SnHfS$_{4}$ (C2/m), two-dimensional crystal, 1L by PBEsol → VBM depth below vacuum 6.68 eV
Au$_{4}$V (110) surface (I4/m), 9.2 Å thin film by PBE → workfunction 4.87 eV
Ti3VO8 (Pm), neutral Ti vacancy (site 1 of 3), 24-atom cell by PBE → average outward breathing displacement of the defect's nearest neighbours 0.313 Å, maximum atomic displacement in the host lattice 0.888 Å
MgSbS$_{3}$, two-dimensional crystal by PBE+D3 → electron affinity 4.87 eV
PbSb$_{2}$Te$_{4}$, point defect In$_{\mathrm{Pb}}$ in a sheet, 1 out of 4 by MS2 (remark: doubtful: the moment doesn't fit the electron count, so bands are partly filled on this k-mesh) → total magnetic moment per cell 0.736 μ_B, maximum site-projected spin moment 0.138 μ_B
cuprite-type silver oxide, point defect Cl$_{\mathrm{O}}$, 1 out of 8 by SevenNet-0 (machine-learned potential) → energy of substitution 0.76 eV
Hf$_{3}$Ge$_{2}$ (P4/mbm), point defect Zr$_{\mathrm{Hf}}$ (4-fold site), Zr doping level: 8.33% by PBE → density of states within about 0.4 eV of the Fermi energy 0.631 states/eV per atom
BaSnPCl (R3m), sheet, 2 layers by LDA (VWN) (remark: doubtful: the gap is so narrow that the bands may be crossed or inverted) → theoretical minimum direct energy gap 0.123 eV
ordered W$_{0.5}$Mo$_{0.5}$ (100) surface (Cmmm), 6.3 Å thin film by PBEsol → density of states within about 0.2 eV of the Fermi energy 1.247 states/eV per atom
Ga$_{5}$InAsSb$_{5}$ (Cm) by r²SCAN → cell volume per atom 28.8 A^3/atom
PtHfSi$_{2}$ (010) surface (Pmn2$_{1}$), 11.4 Å thin film by PBEsol → mean nearest-neighbour (NN) spacing 2.495 Å, height difference between the highest and lowest nuclei in the film 10.37 Å, shortest interatomic contact 2.355 Å
WTa$_{2}$ (P4/mmm), point defect Hf$_{\mathrm{Ta}}$ (next to 8 Ta), 1 out of 16 by PBE → energy of substitution 0.40 eV
Pt2SeTe3 (Cm), (010) surface, 6.0 Å film by r²SCAN (remark: doubtful: it includes the strain energy of another functional's geometry) → surface energy per unit area 0.75 J/m2
Hf$_{3}$SSe$_{5}$ (P3m1), neutral point defect S$_{\mathrm{Se}}$ (site 3 of 5), 36-atom supercell by PBE → theoretical widest band gap in the vicinity of the Fermi level 0.526 eV, theoretical HOMO-LUMO gap 0.526 eV
Sn2S3Se (P3m1), Sb substituting for Se, 1 in 4 by PBE+D3(BJ) → unit-cell edge length a 3.698 Å, unit-cell edge length c 11.96 Å, average distance from the dopant site to its 3 nearest neighbors 2.945 Å, change in average atomic volume 0.741 %
ordered NiGe$_{0.5}$Si$_{0.5}$, film with its surfaces parallel to the (010) planes, ~12 Å thick, indexed on the ordered crystal's axes, outermost Ge replaced by Ti by PBE → workfunction 4.11 eV
IrNiSi$_{2}$ (Pmn2$_{1}$) by PBEsol → cell volume per atom 13.2 A^3/atom
Ti (P6/mmm), Ta substituting for Ti (11-fold site), 1 in 36 by PET-OMat-S (machine-learned potential) → energy of substitution 0.32 eV
ordered Hg$_{0.8}$Zn$_{0.2}$Te (100) surface (Imm2), 6.7 Å thin film by optB88-vdW (remark: doubtful: it includes the strain energy of another functional's geometry) → surface energy per unit area 0.31 J/m2
W3MoSe3Te5 (Pm) by optB88-vdW → density of states within about 0.4 eV of the Fermi energy 0.292 states/eV per atom
stibnite antimony trisulfide, two-dimensional crystal, 3-layer slab by r2SCAN+D3(BJ) → electron affinity 4.08 eV
TlCu$_{2}$LaBa$_{2}$O$_{7}$ (Pmm2), neutral point defect V$_{\mathrm{Cu}}$, pure-element reservoirs, 26-atom supercell by PBE (remark: doubtful: it includes the strain energy of another functional's geometry) → formation enthalpy 1.53 eV
TaNb3O10 (Pm) by PBEsol → mixing energy relative to Ta$_{2}$O$_{5}$ and Nb$_{2}$O$_{5}$ in the Pbam structure 0.616 meV/atom
CdI2-type iron(II) bromide by LDA → density of states within about 0.2 eV of the Fermi energy 1.182 states/eV per atom, average v$_{F}$ 0.939 10⁵ m/s, spin polarization near the Fermi level -100 %, maximum site-projected spin moment 3.438 μ_B [expt.: ordered moment = 4.4 μB (hexagonal, for Fe, neutron diffraction)]
AlPtMo$_{6}$ (Pm$\bar{3}$), neutral point defect Pt$_{\mathrm{Al}}$, 32-atom supercell by PBEsol → density of states within about 0.4 eV of the Fermi energy 0.739 states/eV per atom
magnesium oxide (001) surface, 6.3 Å thin film by PBEsol → VBM depth below vacuum 5.28 eV [expt.: MgO (Fm-3m): ionisation energy = 9.1 eV (UPS)]
Al$_{2}$GaIn$_{2}$Sb$_{5}$ (100) surface (Imm2), 4.5 Å thin film by LDA (remark: doubtful: it includes the strain energy of another functional's geometry) → surface energy per unit area 0.51 J/m2
LiH$_{2}$OBr (Cmcm), neutral point defect V$_{\mathrm{Li}}$ (2-fold site), pure-element reservoirs, 40-atom supercell by LDA (remark: doubtful: it includes the strain energy of another functional's geometry) → formation enthalpy 4.92 eV
titanium tribromide (P$\bar{1}$), two-dimensional crystal, 2-layer slab by PBE+D3(BJ) (remark: doubtful) → density of states within about 0.2 eV of the Fermi energy 0.454 states/eV per atom, spin polarization near the Fermi level 99.94 %
ordered In$_{0.5}$Ga$_{1.5}$O$_{3}$ (R3) by r²SCAN → cell volume per atom 10.3 A^3/atom
Sc2MgO4 (Fd-3m), neutral Sc vacancy, 28-atom cell by PBEsol → total magnetic moment per cell 3 μ_B, maximum site-projected spin moment 0.395 μ_B
Al$_{4}$In$_{4}$As$_{7}$Sb (Pm), point defect Se$_{\mathrm{As}}$ (site 6 of 7), 1 out of 14 by PBE → unit-cell edge length a 8.530 Å, b-axis lattice constant 4.273 Å, unit-cell edge length c 12.06 Å, average distance from the dopant site to its 4 nearest neighbors 2.720 Å, change in average atomic volume 1.135 %